perovskite GdGaO3 / DFT-r2SCAN / formation energy: -2.94 eV per atom
Ca4Al6O13 (space group I-43m), Cl on O's site, site 2a at 0 0 0 / DFT-HSE06 (remark: further charges may be stable) / transition level above valence band (+1/-1): 5.37 eV / transition level below conduction band (+1/-1): 0.19 eV
NaSi (space group #15), In atom occupying a Si lattice site (InSi), site 8f at 0.06 0.2 0.69, in the growth that favours it most / r2SCAN with HSE06 band edges / formation energy with Fermi level in mid gap: 0.93 eV
GeTeSe (Se fraction 0.133) (space group #160), statistically disordered mixed crystal / r2SCAN+rVV10 / mean nearest neighbour distances (Ge–Te): 2.81 Å / mean nearest neighbour distances (Ge–Se): 2.63 Å
double perovskite Ba2MgReO6 / DFT-r2SCAN / nearest neighbours (Re–O): 1.93 Å / nearest neighbours (Mg–O): 2.12 Å / nearest neighbours (Ba–O): 2.86 Å
ZrMoO5 (space group #15), (001) surface plane, terminated by a half-occupied layer of Zr over O, from the bulk band edges / DFT-HSE06 / electron affinity: 5.30 eV
Cu2ZnSiTe2S2 (space group #5), S vacancy (VS), in the growth that favours it most / r2SCAN with HSE06 band edges / formation energy with Fermi level in mid gap: 1.67 eV
Cu2CdSnTeSe3 (space group #8), Te vacancy (VTe), in the growth that favours it most / r2SCAN+rVV10 with HSE06 band edges (remark: further charges may be stable) / formation energy with Fermi level in mid gap: 1.37 eV
Cs3AlGe2O7 (space group #15), (110) surface plane, terminated by a half-occupied layer of Cs4O2 over Ge / DFT-r2SCAN / outer atoms move out from slab middle (O): -0.05 Å
In3CrF6 (space group R-3), (01-12) surface, ending in In over F, from the bulk band edges / r2SCAN+U / ionization potential: 4.84 eV
Mg3ReH7 (space group #194), (21-30) surface plane, terminated by a half-occupied layer of H over 2 H (out of Mg2H3), Mg2H (out of Mg2H3), a half-occupied layer of H and Mg2Re2, from the bulk band edges / DFT-r2SCAN / electron affinity: 1.89 eV
MgCN2 (space group P63/mmc), N vacancy / DFT-HSE06 / transition level above valence band (+1/0): 4.08 eV / transition level below conduction band (+1/0): 0.89 eV / transition level above valence band (0/-1): 4.34 eV / transition level below conduction band (0/-1): 0.63 eV / transition level above valence band (-1/-2): 4.68 eV / transition level below conduction band (-1/-2): 0.29 eV
Cu2BeSiSe4 (space group #121), Mg atom occupying a Cu lattice site (MgCu), in the growth that favours it most / r2SCAN with HSE06 band edges / formation energy with Fermi level at valence band top (charge +1): 0.35 eV / formation energy with Fermi level at valence band top (charge 0): 2.00 eV / formation energy with Fermi level at valence band top (charge -1): 3.67 eV
monoclinic HfO2, Li at an interstitial site neighboring a S atom occupying an O lattice site (Li(i)–S(O)) / PBE0 (remark: S_O–Li_i(+7) may not be converged; the host may rearrange around S_O–Li_i(+7); the host may rearrange around S_O(+6); S_O(+6) may not be converged; a level of S_O–Li_i may be missing) / binding energy (positive if they attract) (S_O(+6) + Li_i(+1) → S_O–Li_i(+7)): -1.19 eV
BaMg5Ag2 (space group Immm), (103) surface, ending in Ag over BaMg5 / DFT-r2SCAN / surface energy: 0.61 J/m²
Cs2Al2As2O7 (space group #44), (010) surface plane, terminated by a half-occupied layer of Cs2O over AlO / DFT-r2SCAN / mean surface energy: 0.79 J/m² / filled surface states above valence top: 1.17 eV / empty surface states below conduction bottom: 0.56 eV / mean tensile surface stress averaged over directions: 0.0 N/m
Y6S5 (space group C2/m), (131) surface, ending in Y6S5 over Y6S5 / DFT-r2SCAN / tensile surface stress averaged over directions: 1.5 N/m
Mg5(BO3)3F (space group Pnma), Cl on O's site, site 8d at 0.01 0.14 0.81, in the growth that favours it most / r2SCAN with HSE06 band edges / formation energy with Fermi level in mid gap: 2.15 eV
ordered inverse spinel Zn2TiO4, Zn diffusion via vacancies, ion charge: 2, path: the easiest / HSE06 on a learned potential's paths / migration barrier: 0.18 eV
Sc1.5Ti1.5InN (space group Pm-3m), random alloy / DFT-r2SCAN / mean sizes of spin moments in atomic spheres (Ti): 0.46 μB
CsDyS4 (space group #125), H at an interstitial site (H(i)), in the growth that favours it most / r2SCAN+rVV10 with HSE06 band edges / formation energy with Fermi level at valence band top (charge +1): 1.36 eV / formation energy with Fermi level at valence band top (charge -1): 2.04 eV
La3Ga5SnO14 (space group #150), Cr atom occupying a Sn lattice site (CrSn) / r2SCAN with HSE06 band edges (remark: By its imaginary polar vibration the perfect crystal would distort at 0 K, and these numbers are for the undistorted form) / zero phonon line (hole capture at charge -1): 2.65 eV / relaxation energy (hole capture at charge -1): 1.03 eV / mean phonon energy (hole capture at charge -1): 63 meV / lower bound on the Huang Rhys factor (hole capture at charge -1): 16.3 / classical barrier to nonradiative capture (hole capture at charge -1): 0.63 eV / emission peak if radiative (hole capture at charge -1): 1.61 eV
CaGaSn (space group #194), (10-14) surface plane, terminated by Ga over Sn / DFT-r2SCAN / surface energy: 0.66 J/m²
Sr3GeO5 (space group #130), Sr vacancy (VSr), site 8f at 0.06 0.94 0.25 / r2SCAN with HSE06 band edges / unpaired electrons (charge 0): 0.00 / unpaired electrons (charge -1): 1 / unpaired electrons (charge -2): 0.00
SrGa2O4 (space group #14), Ga vacancy (VGa), site 4e at 0.3 0.59 0.89 / r2SCAN with HSE06 band edges / transition level above valence band (+3/+2): 1.44 eV / transition level below conduction band (+3/+2): 3.49 eV / transition level above valence band (+2/+1): 1.54 eV / transition level below conduction band (+2/+1): 3.39 eV / transition level above valence band (+1/0): 1.93 eV / transition level below conduction band (+1/0): 3.00 eV
ordered Hf0.5Zr0.5O2 (space group #7), Si atom occupying a Hf lattice site neighboring a La atom occupying a Hf lattice site (SiHf–LaHf), an ordered alloy / DFT-HSE06 (remark: the host may rearrange around La_Hf–Si_Hf(+1)) / binding energy (positive if they attract) (La_Hf(0) + Si_Hf(+1) → La_Hf–Si_Hf(+1)): 0.56 eV
PrOBr (space group P4/nmm), S on Br's site / r2SCAN+rVV10 with HSE06 band edges / unpaired electrons (charge +3): 0.00 / unpaired electrons (charge +2): 1 / unpaired electrons (charge +1): 0.00 / unpaired electrons (charge 0): 1 / unpaired electrons (charge -1): 0.00
SrCuPS4 (space group #82), (112) surface plane, terminated by S over 2 S, from the bulk band edges / DFT-HSE06 / electron affinity: 2.73 eV
BaCu2GeS4 (space group #152), Co atom occupying a Cu lattice site (CoCu) / r2SCAN with HSE06 band edges (remark: further charges may be stable) / emission width at 300 K (electron capture at charge +1): 0.27 eV
Ba2HfO4 (space group #139), Ba vacancy (VBa), in the growth that favours it most / r2SCAN with HSE06 band edges / formation energy with Fermi level in mid gap: 0.85 eV
Ba2N (space group R-3m) / r2SCAN+rVV10 / layer strain when freed: -1.2 % / layer spacing in the crystal: 7.59 Å / shortest contact between layers: 5.15 Å
ordered NiGe0.5Si0.5 (space group #11), (10-1) surface plane, terminated by Ge over Si / DFT-r2SCAN / work function: 4.99 eV